DFT results

harmonic transition-state theory on RPBE//rev-vdW-DF2 gives the surface reaction HCOOH_ads → CHOH_ads + O_ads on Mo(321) with 6.3 × 10¹⁴ cm⁻² of preadsorbed Br (1.11 nm² surface supercell) a log10 of the backward rate constant in s⁻¹ (300 °C, per site at unit coverages) of -0.7.
HSE06-D3(BJ)//r2SCAN+rVV10 gives the reaction O-H* + SiMe(NMe2)3 → O-SiMe(NMe2)2* + HNMe2 (first ligand exchange) on amorphous SiO2 with 4.1 OH per nm² (1.45 nm² cell) (remark: r2SCAN+rVV10 missed its lab check on barriers; one patch of a glass that a learned potential made) an activation barrier (from the adsorbed state) of 0.99 eV, a transition-state energy (relative to the separated reactants) of -0.37 eV, a reverse barrier (from the adsorbed products) of 1.62 eV and an overall barrier (largest rise from any state to a later one, desorption included) of 0.99 eV.